First-principles data

Zr2Rh5Pt (Pbam, no. 55) was studied in DFT-r2SCAN, where its mean Bader basin volume V_Bader of Zr equals 11.6 Å3, its mean Bader basin volume V_Bader of Rh equals 16.2 Å3 and its mean Bader basin volume V_Bader of Pt equals 18.4 Å3.
Ta6MoFe5 (Cmmm, no. 65) was studied in DFT-r2SCAN, where its mean Bader basin volume V_Bader of Ta equals 14.9 Å3, its mean Bader basin volume V_Bader of Mo equals 17.1 Å3 and its mean Bader basin volume V_Bader of Fe equals 14.1 Å3.
MnPdF6 (R-3, no. 148) was studied in r²SCAN+U, where its mean Bader basin volume V_Bader of Mn equals 8.6 Å3, its mean Bader basin volume V_Bader of Pd equals 10.9 Å3 and its mean Bader basin volume V_Bader of F equals 14.3 Å3.
Within r²SCAN+rVV10, TlAgRe2O8 (C2/m, no. 12) is found to have a mean Bader basin volume V_Bader of Tl of 27.2 Å3, a mean Bader basin volume V_Bader of Ag of 18.1 Å3, a mean Bader basin volume V_Bader of Re of 11.4 Å3 and a mean Bader basin volume V_Bader of O of 15.3 Å3.
Y2Cu4Zn3Al (P-4m2, no. 115) was studied in DFT-r2SCAN, where its mean Bader basin volume V_Bader of Y equals 15.9 Å3, its mean Bader basin volume V_Bader of Cu equals 18.4 Å3, its mean Bader basin volume V_Bader of Zn equals 16.9 Å3 and its mean Bader basin volume V_Bader of Al equals 11.3 Å3.
Within DFT-r2SCAN, Ni3Ge2S2 (R-3m, no. 166) is found to have a mean Bader basin volume V_Bader of Ni of 11.2 Å3, a mean Bader basin volume V_Bader of Ge of 16.3 Å3 and a mean Bader basin volume V_Bader of S of 17.7 Å3.
Within DFT-r2SCAN, SrCo4B4 (P42/n) is found to have a mean Bader basin volume V_Bader of Sr of 15.3 Å3, a mean Bader basin volume V_Bader of Co of 10.7 Å3 and a mean Bader basin volume V_Bader of B of 9.0 Å3.
Ac2Au3Al4Ge (P-4m2, no. 115) was studied in DFT-r2SCAN, where its mean Bader basin volume V_Bader of Ac equals 25.1 Å3, its mean Bader basin volume V_Bader of Au equals 33.4 Å3, its mean Bader basin volume V_Bader of Al equals 10.1 Å3 and its mean Bader basin volume V_Bader of Ge equals 26.1 Å3.
K3Cd16 (P4/nnc) was studied in DFT-r2SCAN, where its mean Bader basin volume V_Bader of K equals 23.0 Å3 and its mean Bader basin volume V_Bader of Cd equals 26.0 Å3.
Within DFT-r2SCAN, Zr2ZnGe (P21/m, no. 11) is found to have a mean Bader basin volume V_Bader of Zr of 16.2 Å3, a mean Bader basin volume V_Bader of Zn of 19.8 Å3 and a mean Bader basin volume V_Bader of Ge of 23.3 Å3.
Within DFT-r2SCAN, Sc3Zn4Ga2 (C2/m) is found to have a mean Bader basin volume V_Bader of Sc of 12.0 Å3, a mean Bader basin volume V_Bader of Zn of 18.9 Å3 and a mean Bader basin volume V_Bader of Ga of 21.6 Å3.
Mg8Pt6Sb (R-3) was studied in DFT-r2SCAN, where its mean Bader basin volume V_Bader of Mg equals 6.3 Å3, its mean Bader basin volume V_Bader of Pt equals 34.5 Å3 and its mean Bader basin volume V_Bader of Sb equals 21.9 Å3.
Ti5Bi2 (C2/m, no. 12) was studied in DFT-r2SCAN, where its mean Bader basin volume V_Bader of Ti equals 15.1 Å3 and its mean Bader basin volume V_Bader of Bi equals 28.8 Å3.
VWCr3 (Cmcm, no. 63) was studied in DFT-r2SCAN, where its mean Bader basin volume V_Bader of V equals 10.6 Å3, its mean Bader basin volume V_Bader of W equals 18.6 Å3 and its mean Bader basin volume V_Bader of Cr equals 12.2 Å3.
Ca3Si4 (P63/m, no. 176) was studied in DFT-r2SCAN, where its mean Bader basin volume V_Bader of Ca equals 14.4 Å3 and its mean Bader basin volume V_Bader of Si equals 28.3 Å3.
Within DFT-r2SCAN, MgAl11 (P6/mmm, no. 191) is found to have a mean Bader basin volume V_Bader of Mg of 6.7 Å3 and a mean Bader basin volume V_Bader of Al of 17.7 Å3.
Within DFT-r2SCAN, Na3HgF6 (R3, no. 146) is found to have a mean Bader basin volume V_Bader of Na of 8.2 Å3, a mean Bader basin volume V_Bader of Hg of 16.4 Å3 and a mean Bader basin volume V_Bader of F of 16.8 Å3.
Within DFT-r2SCAN, TiW (Cmmm) is found to have a mean Bader basin volume V_Bader of Ti of 11.2 Å3 and a mean Bader basin volume V_Bader of W of 21.1 Å3.
Within DFT-r2SCAN, PdAl6 (Cmcm) is found to have a mean Bader basin volume V_Bader of Pd of 30.4 Å3 and a mean Bader basin volume V_Bader of Al of 13.7 Å3.
Within DFT-r2SCAN, NbPt9Ga2 (P4/mmm, no. 123) is found to have a mean Bader basin volume V_Bader of Nb of 11.2 Å3, a mean Bader basin volume V_Bader of Pt of 16.7 Å3 and a mean Bader basin volume V_Bader of Ga of 10.6 Å3.
Pd9ZnAl2 (P4/mmm, no. 123) was studied in DFT-r2SCAN, where its mean Bader basin volume V_Bader of Pd equals 16.5 Å3, its mean Bader basin volume V_Bader of Zn equals 11.3 Å3 and its mean Bader basin volume V_Bader of Al equals 7.0 Å3.
Within r²SCAN+rVV10, C30H30N2O16Tm2 (P-1, no. 2) is found to have a mean Bader basin volume V_Bader of N of 11.4 Å3, a mean Bader basin volume V_Bader of H of 5.5 Å3, a mean Bader basin volume V_Bader of Tm of 11.7 Å3, a mean Bader basin volume V_Bader of C of 9.1 Å3 and a mean Bader basin volume V_Bader of O of 15.7 Å3.
Pd5Ga3 (Pbam, no. 55) was studied in DFT-r2SCAN, where its mean Bader basin volume V_Bader of Pd equals 16.2 Å3 and its mean Bader basin volume V_Bader of Ga equals 11.8 Å3.
Within DFT-r2SCAN, NaAl(AsO4)F (C2/c, no. 15) is found to have a mean Bader basin volume V_Bader of Na of 7.9 Å3, a mean Bader basin volume V_Bader of Al of 3.1 Å3, a mean Bader basin volume V_Bader of As of 7.3 Å3, a mean Bader basin volume V_Bader of O of 14.5 Å3 and a mean Bader basin volume V_Bader of F of 11.9 Å3.
ScMg2Au3 (P-3m1) was studied in DFT-r2SCAN, where its mean Bader basin volume V_Bader of Sc equals 10.6 Å3, its mean Bader basin volume V_Bader of Mg equals 5.8 Å3 and its mean Bader basin volume V_Bader of Au equals 28.8 Å3.
Within DFT-r2SCAN, LaPdAu (Cmcm, no. 63) is found to have a mean Bader basin volume V_Bader of La of 20.9 Å3, a mean Bader basin volume V_Bader of Pd of 22.6 Å3 and a mean Bader basin volume V_Bader of Au of 25.5 Å3.
Within DFT-r2SCAN, PaRuZn2 (P21/m) is found to have a mean Bader basin volume V_Bader of Pa of 20.9 Å3, a mean Bader basin volume V_Bader of Ru of 19.1 Å3 and a mean Bader basin volume V_Bader of Zn of 15.3 Å3.
MoRhPd4 (P2/m) was studied in DFT-r2SCAN, where its mean Bader basin volume V_Bader of Mo equals 13.4 Å3, its mean Bader basin volume V_Bader of Rh equals 15.0 Å3 and its mean Bader basin volume V_Bader of Pd equals 15.0 Å3.
Co3Al4 (R-3m) was studied in DFT-r2SCAN, where its mean Bader basin volume V_Bader of Co equals 19.2 Å3 and its mean Bader basin volume V_Bader of Al equals 7.1 Å3.
Within DFT-r2SCAN, Bi2InRhO6 (P21/c, no. 14) is found to have a mean Bader basin volume V_Bader of Bi of 17.5 Å3, a mean Bader basin volume V_Bader of In of 11.8 Å3, a mean Bader basin volume V_Bader of Rh of 11.9 Å3 and a mean Bader basin volume V_Bader of O of 12.1 Å3.
MgPtCuZn (I-4m2, no. 119) was studied in DFT-r2SCAN, where its mean Bader basin volume V_Bader of Mg equals 5.1 Å3, its mean Bader basin volume V_Bader of Pt equals 24.1 Å3, its mean Bader basin volume V_Bader of Cu equals 14.2 Å3 and its mean Bader basin volume V_Bader of Zn equals 13.4 Å3.
Within DFT-r2SCAN, Pd8ZnSe2 (Cm) is found to have a mean Bader basin volume V_Bader of Pd of 16.1 Å3, a mean Bader basin volume V_Bader of Zn of 12.0 Å3 and a mean Bader basin volume V_Bader of Se of 15.6 Å3.